{"compound": "low-cristobalite SiO2 (101) facet terminated by single silanols at 4.9/nm²", "system": "adsorbed product of the step O-H* + SbCl3 → O-SbCl2* + HCl, surface concentration Γ = 0.61 nm⁻²", "method": "r²SCAN on r²SCAN+rVV10 geometries", "remark": "the product may have lower forms", "vacuum-level shift upon adsorption (vs. the adsorbate-free surface) [eV]": 0.11}
{"compound": "bare Si(100) in the p(2×2) buckled-dimer reconstruction", "system": "intact adsorbed SiH2(NHtBu)2, surface concentration Γ = 0.42 nm⁻²", "method": "r²SCAN on r²SCAN+rVV10 geometries", "remark": "at best metastable, as a reacted form is lower", "vacuum-level shift upon adsorption (vs. the adsorbate-free surface) [eV]": -0.80}
{"compound": "non-crystalline InGaZnO4 carrying 6.9 OH per nm² of surface", "system": "adsorbed product of the step O-Zr(NMe2)3* + H2O → O-Zr(NMe2)2(OH)* + HNMe2 (earlier: Zr(NMe2)4 binds at O-H and loses NMe2 as HNMe2), surface concentration Γ = 0.86 nm⁻²", "method": "r²SCAN on r²SCAN+rVV10 geometries", "remark": "one small patch, and a learned potential made the glass; the surface is metastable, as it has a lower form; the product may have lower forms", "vacuum-level shift upon adsorption (vs. the adsorbate-free surface) [eV]": -0.47}
{"compound": "clean (111)-oriented Cu2O surface", "system": "intact adsorbed Ru(EtCp)2, surface concentration Γ = 0.81 nm⁻²", "method": "r²SCAN on r²SCAN+rVV10 geometries", "remark": "another termination may be more stable; the surface is metastable, as it has a lower form", "vacuum-level shift upon adsorption (vs. the adsorbate-free surface) [eV]": -1.12}